| compound | symmetry | system | method | result |
|---|---|---|---|---|
| LaS2 | P21/c, monoclinic | constrained to the LaSe2 lattice | HSE06 | calculated energy band gap 1.61 eV |
| ordered Mg0.5Cd0.5Se | R3m, rhombohedral | - | HSE06 | calculated minimum direct band gap 2.295 eV |